DFT results

anatase (TiO2), F–Y defect pair (FO–YTi), charge +1, spin 1/2, about C2v symmetry, nucleus: Ti with 6 O at 1.82 to 2.14 Å, 2.14 Å from the atom with the most spin, mean of 2 alike / DD-PBE0 on HSE06 geometries (remark: a lower, rearranged state exists) / isotropic ⁴⁷Ti hyperfine coupling a: 2.56 MHz / axial ⁴⁷Ti hyperfine coupling b (A∥ = a + 2b): -0.14 MHz / quadrupole coupling eQVzz/h of ⁴⁷Ti: 28.2 MHz / net spin on the atom (in its Voronoi cell): -0.019 electrons
ordered Hf0.5Zr0.5O2 (space group Pc), Rh-on-Hf substitution (RhHf), polar orthorhombic phase, Hf and Zr in alternate (001) planes, charge 0, spin 1/2, about C1 symmetry, nucleus: Zr with 7 O at 2.08 to 2.30 Å, 3.65 Å from the atom with the most spin / r2SCAN on HSE06 geometries (remark: not checked against measurements) / quadrupole coupling eQVzz/h of ⁹¹Zr: 26.0 MHz
interstitial H in amorphous In-Al-Zn oxide (In:Al:Zn = 3:1:2), mean over sites / HSE06 (relaxed in HSE06) (remark: a learned potential made the glass; not checked against measurements; in r2SCAN it would probably ionise first at some sites; a larger cell would probably lower r2SCAN's barrier at most sites) / lowest single-hop barrier (charge -1, from H on metal to a hydroxyl): 1.15 eV
amorphous Ga-Zn oxide (Ga:Zn = 5:1), O atom (neighbours Ga at 1.81 Å (which has 4 O), Ga at 1.83 Å (4 O), Zn at 2.08 Å (5 O); 2.68 Å from the defect) at an O vacancy (charge 0; the missing O was bonded to 3 Ga; nearest metals Ga at 1.6 Å, Ga at 1.7 Å, Ga at 2.3 Å, Ga at 3.2 Å and Ga at 3.3 Å) / r2SCAN meta-GGA (remark: not checked against measurements; a learned potential made the glass; includes a lasting rearrangement of the glass; with the core hole its sign may differ) / initial-state O 1s binding-energy shift (relative to its element's mean in the defect-free film): -0.20 eV / initial-state O 1s binding-energy shift (relative to the same atom without the defect): -0.28 eV
amorphous phase of In-Ga-Zn-O with 2:1:2 cation stoichiometry, O atom (neighbours Ga at 2.04 Å (which has 5 O), In at 2.21 Å (6 O), In at 2.27 Å (6 O), In at 2.29 Å (6 O)), quenched structure 7, no defects, broadening of 1 eV, energy axis shifted so the ZnO peak matches experiment / r2SCAN with a full core hole (remark: not checked against measurements; a learned potential made the glass) / peak cross-section of the O K-edge absorption (1st of 2 peaks): 0.99 Mb / peak cross-section of the O K-edge absorption (2nd of 2 peaks): 0.78 Mb
MgO (space group Fm-3m), Pt-on-Mg substitution (PtMg), charge 0, spin 1, about Oh symmetry, nucleus: O with 5 Mg at 2.02 to 2.12 Å and 1 Pt at 2.23 Å, 2.23 Å from the atom with the most spin, mean of 6 alike / HSE06 hybrid DFT / net p spin on the atom (in its PAW sphere): 0.085 electrons
Si3N4 on Si(111), Si atom (bonded to 4 N at 1.66 to 1.82 Å; 2.3 Å from the defect's centre; 4.6 Å into the amorphous Si3N4 from the interface) at interstitial H (charge +1; 3.3 Å into the amorphous Si3N4 from the interface) in a stack / HSE06 ΔSCF (remark: atoms' shifts narrowly missed their lab check; one small model of the interface; the frozen core made Si's shifts 12% too large in test molecules; includes this model's interface dipole) / core-level Si 2p binding-energy shift (relative to the mean line inside the Si without the defect): 3.27 eV
amorphous In-Zn mixed oxide with a molar In-to-Zn ratio of 2:1, In atom (bonded to 6 O; 3.79 Å from the defect) at an O vacancy holding one H (charge -1; as H on metal; the missing O was bonded to 3 In; nearest metals In at 1.8 Å, In at 2.1 Å, In at 2.7 Å, In at 3.5 Å and In at 3.6 Å) / LAK on r2SCAN geometries (remark: such values missed their lab check, which had only other elements; a learned potential made the glass; it may ionize in a larger cell; metals trap two of the electrons, and in HSE06 such forms are almost never as stable as charge +1) / quadrupole coupling C_Q of ¹¹⁵In: -125 MHz
V_O complex with 2 N replacing 2 neighboring O, near the a-HfO2/a-In3GaZn2O8 interface, at a depth of 0.5 Å in amorphous In3GaZn2O8 from interface 1 / HSE06 hybrid DFT (remark: one site in one model; involves a charge at which two N have bonded as N2 or its anion; the defect moves or rebonds away from this site; this method missed its lab check) / isotropic N-14 hyperfine coupling of the atom with the most spin (charge state +5): 21.5 MHz
HF attack on a TaO(OH)2-OTaO(OH)2 cluster representing Ta2O5 with Ta–O bond rupture in aqueous medium, 1 further explicit water, [etchant] = 1 M, path with the metal binding the incoming group first / ωB97M-V/C-PCM//B3LYP-D4 (remark: this method missed its lab check; the change with temperature is unreliable; the metal has fewer neighbors than in many solids, so may react far more easily than its film; the metal may hold too few waters; ωB97M-V's barriers on metals are below measured ones; forms with a further bridge, which can be much lower, were left out) / log10 of the Eyring rate per bond in s⁻¹ (80 °C, 1 mol/L of etchant): 1.1
the reaction HCHO* → HCO* + H* on Ru(0001) precovered with 1.3 hfac per nm², 1.59 nm² cell, hfac: hexafluoroacetylacetonate / harmonic transition-state theory on rev-vdW-DF2 (remark: this method missed its lab check on clean surfaces' barriers) / log10 of the forward rate constant in s⁻¹ (200 °C): 13.0 / log10 of the forward rate constant in s⁻¹ (300 °C): 13.1 / log10 of the forward rate constant in s⁻¹ (400 °C): 13.1 / log10 of the backward rate constant in s⁻¹ (300 °C, per site at unit coverages): 8.3
NiCl2 adsorbed on Ni-terminated δ-Ni2Si(100) (axes b < a < c) precovered with 5.7 I per nm², 1.05 nm² cell / RPBE//rev-vdW-DF2 (remark: the same calculation in rev-vdW-DF2 missed its lab check on clean surfaces; it may split as it lands) / adsorption energy (negative if bound): -1.69 eV / change in adsorption energy from the clean surface (positive if weaker): 1.06 eV
amorphous In-Zn oxide (In:Zn = 1:3), O atom (bonded to 1 In and 3 Zn; 2.76 Å from the defect) at an O vacancy holding two H (charge +2; as one H on metal and a hydroxyl; the missing O was bonded to 3 In and 1 Zn; nearest metals Zn at 1.7 Å, In at 2.0 Å, In at 2.6 Å, In at 3.0 Å and In at 3.6 Å) / HSE06 on r2SCAN geometries (remark: such values missed their lab check; a learned potential made the glass) / quadrupole coupling C_Q of ¹⁷O: 3.19 MHz
a-Y2Si2O7, reaction Si-O + HF → Si-F + H-O of one molecule with one Si-O bond, one scissile bond (1.58 Å, chosen for a low TS), attacked Si center bound to 4 O, leaving-group O to 1 Si and 2 Y at 99° and 158° to the scissile bond / PBE0-D3(BJ) on r2SCAN+rVV10 geometries (remark: a learned potential made the glass; the molecule splits at another bond first; the attacked bond doesn't fully break) / calculated gap of the cell at Γ (in the product): 6.74 eV
regular Si-Si bond with added 2 H near the interface of SiO2 on Si0.75Ge0.25(001) strained to Si, in the Si0.75Ge0.25, 1.6 Å away from interface 1 / HISS (remark: one site in one model; the defect moves or rebonds away from this site; not checked against measurements) / binding energy (positive if bound) relative to 2 free H atoms (charge +2 before and after): 4.36 eV
beta-Si3N4, B–Si defect pair (BSi–SiN), at the N site with 3 Si neighbors (average distance 1.73 Å), spin moment 0 μB in the 0 charge state and 1 μB in the -1 charge state / r2SCAN meta-GGA (remark: the same atoms are lower as another defect; one charge is never the lowest (negative U); other motions may carry the capture; such barriers missed their lab check, and real ones can be far lower) / Marcus capture barrier (hole capture at charge -1): 1.05 eV
wurtzite ZnO (space group P63mc), In on Zn's site next to Li on Zn's site, in its lowest form at each charge / DD-r2SCAN (remark: not checked against measurements) / relaxation volume (charge 0): 3.2 Å³ / slope of the formation energy with tensile biaxial strain in the (001) plane (charge 0): -66 meV/% / slope of the formation energy with tensile strain under uniaxial stress along [100] (charge 0, minimum over orientations): -19 meV/% / slope of the formation energy with tensile strain under uniaxial stress along [100] (charge 0, maximum over orientations): -16 meV/%
Si-I, S–N defect pair (S_{Si}–N_{i}), charge 0, spin 1/2, about Cs symmetry, nucleus: Si with 1 S at 2.34 Å and 3 Si at 2.34 to 2.36 Å, with the most spin, mean of 2 alike / PBEsol on HSE06 geometries (remark: the cell is far too small for this state; the isotropic part lacks core polarization) / isotropic ²⁹Si hyperfine coupling a: -31.0 MHz / axial ²⁹Si hyperfine coupling b (A∥ = a + 2b): -6.40 MHz
AlN (space group P63mc) with 1.39% S occupancy of the N sites (6.7×10²⁰ S atoms per cm³), periodic neutral doping, host r2SCAN lattice, single mirror plane at the site, without spin-orbit coupling / LAK on r2SCAN geometries (remark: not checked against measurements) / shift of the valence band edge on doping (aligned at the host's cores): -0.017 eV / spectral weight kept by the valence band edge: 98 % / share of the valence band edge on S: 1.3 % / spin splitting of the valence band edge (minority minus majority): 0.007 eV / shift of the conduction band edge on doping (aligned at the host's cores): 0.027 eV / spectral weight kept by the conduction band edge: 87 %
α-cristobalite SiO2(101) with single silanols (one OH per surface Si) at 4.9 per nm², reaction O-Zr(NMe2)3* + O → O-Zr(NMe2)2(NMeCH2)* + OH (hydrogen abstraction by a radical; following O-H* + Zr(NMe2)4 → O-Zr(NMe2)3* + HNMe2; the grafted Zr is bonded to one O and one OH of the surface), in-plane supercell area 1.63 nm² / HSE06-D3(BJ)//r2SCAN+rVV10 (remark: not checked against measurements; the starting surface has a lower form) / reaction energy (from the separated reactants to the separated products, at the best site found): -0.65 eV
Si–Ge bond cleavage in SiH2(GeH3)-GeH3 (a cluster model of SiGe) by HF2⁻ in aqueous solution, associative attack at 1 molar etchant, with 6 more water molecules included explicitly / ωB97M-V/SMD//B3LYP-D4 (remark: this method missed its lab check; rough, as its top isn't a saddle; ωB97M-V's barriers for Ge and SiGe are far above those from measured etch rates) / Gibbs energy barrier at 25 °C (largest rise from the reactants or any minimum reached first): 86.7 kJ/mol / log10 of the Eyring rate per bond in s⁻¹ (25 °C, 1 mol/L of etchant): -2.4 / log10 of the second-order Eyring rate constant per bond in L mol⁻¹ s⁻¹ (25 °C, dilute limit): -2.4
B at the Mo/β-Si3N4 coincidence phase boundary, (110) plane of Mo against (0001) plane of β-Si3N4, one solute per 1.05 nm² of interface, lattice-matched at 15:2 surface cells with a 19.5° twist, mismatch strain of 3.6% and 1.5% taken up by Si3N4 / RPBE (remark: the same calculation in r2SCAN missed its lab check; an idealized interface, with no sites tried inside the Si3N4; the fracture surfaces are metastable) / Rice-Wang change in the work of separation per solute atom (negative if embrittling) (solute on the Mo fracture surface): 0.31 eV
zero-bias junction of w-Al0.75Y0.25N(0001) with Hf-terminated HfN(111) on both sides, film thickness 8 cation planes, less abundant cation ordered in zigzag chains, rock-salt-structured HfN strained in-plane to match the film, atomically sharp interfaces, single-domain state / LDA on r2SCAN+rVV10 geometries (remark: not checked against measurements) / out-of-plane electric field in the film (negative if it opposes the polarization): 2.7 MV/cm
wurtzite ZnS containing 8.33 at.% calcium relative to total cations, σ = 0, single SQS configuration, Zn44Ca4S48 / DFT (PBEsol) (remark: not checked against measurements) / static permittivity perpendicular to c (at fixed strain): 8.74 / static permittivity along c (at fixed strain): 9.66 / optical permittivity perpendicular to c: 5.85 / optical permittivity along c: 5.96
CuCl(110), ligand transfer Cl* + Si(CH3)3(NMe2) → NMe2* + SiCl(CH3)3, which hands NMe2 to a top Cu atom (originally bonded to 3 Cl), 1.60 nm² cell / rev-vdW-DF2//r2SCAN+rVV10 (remark: r2SCAN+rVV10 missed its lab check on barriers; the whole slab distorted, so it may not be the real surface) / activation barrier (from the adsorbed state): 1.92 eV / transition-state energy (relative to the separated reactants): 1.14 eV / reverse barrier (from the adsorbed products): 0.90 eV
second intermediate in the aqueous cleavage of the Si-O bond of SiF3-OZr(OH)3 (a cluster model of a silicate of Zr) by HF, 3 further explicit waters, etchant at 1 mol/L, associative path; at this point: adduct / B3LYP-D4/C-PCM / Si-O distance (bond to the leaving group): 1.690 Å
amorphous In-Zn oxide (In:Zn = 5:1), O atom (bonded to 2 In and 1 Zn; 3.70 Å from the defect) at an O vacancy holding one H (charge +1; as H on metal; the missing O was bonded to 3 In and 1 Zn; nearest metals In at 2.1 Å, In at 2.2 Å, In at 2.6 Å, Zn at 3.3 Å and In at 3.4 Å) / r2SCAN meta-GGA (remark: such values missed their lab check; a learned potential made the glass) / quadrupole coupling C_Q of ¹⁷O: 3.90 MHz / field-gradient asymmetry η: 0.42
h-BN, Al–Si defect pair (AlB–SiB), at the measured lattice, charge +1, atom: Si with 4 N at 1.63 to 1.98 Å, part of the defect / r2SCAN meta-GGA / Bader charge of Si (ground state): 3.05 e
H3PO4-promoted hydrolytic cleavage of the SiF2-NH bond (Si–N) in cyclic SiF2NH(SiH2NH)2 (a cluster model for silicon nitride) in water, associative attack at 1 molar etchant, with 3 more water molecules included explicitly / LC-ωPBE-D3(BJ)/SMD//B3LYP-D4 (remark: this method missed its lab check) / Gibbs energy of the fourth transition state relative to the separated reactants (2 H transfers, 25 °C): 9.5 kJ/mol / Gibbs energy of the fourth intermediate relative to the separated reactants (adduct, 25 °C): -47.5 kJ/mol / Gibbs energy of the fifth transition state relative to the separated reactants (Si-O breaks and 3 H transfers, 25 °C): 29.5 kJ/mol / Gibbs energy of the fifth intermediate relative to the separated reactants (adduct, 25 °C): 12.6 kJ/mol / Gibbs energy of the sixth transition state relative to the separated reactants (H transfer, 25 °C): 16.4 kJ/mol / Gibbs energy of the sixth intermediate relative to the separated reactants (adduct, 25 °C): 4.8 kJ/mol
Re_6 cluster on bare TiSi2(001) with the C54 (Strukturbericht) structure, most favorable adsorption geometry found, cluster unreacted with the surface / DFT (PBEsol) (remark: the same calculation in r2SCAN+rVV10 missed its lab check; rests on an intact structure that is metastable against reacting with the surface; the thin slab distorts; the surface is metastable, as it has a lower form) / energy per atom relative to the bulk metal: 1.50 eV / binding energy per atom against free atoms (positive if bound): 7.29 eV / energy to split into adsorbed clusters of 4 and 2 atoms: 0.48 eV / energy to split into adsorbed clusters of 3 and 3 atoms: 2.12 eV
MnCl2(10-14), top Mn atom (originally bonded to 5 Cl) carrying 1 I (the surface has 1 Cl fewer), 1.58 nm² cell / r2SCAN+rVV10 / Bader charge of the Mn atom: 1.35 e / outward displacement of the Mn atom: 0.08 Å / length of the Mn atom's shortest bond to the surface: 2.43 Å / number of the Mn atom's remaining bonds to the surface: 4
gas-phase ligand exchange WH2Cp2 + Al(N(CH3)2)3 → WH(N(CH3)2)Cp2 + AlH(N(CH3)2)2 / PW6B95-D3(BJ)//ωB97X-D3(BJ) (remark: not checked against measurements; the saddle lies below the separated products) / activation enthalpy at 298 K (from separated reactants, singlet path): 89.9 kJ/mol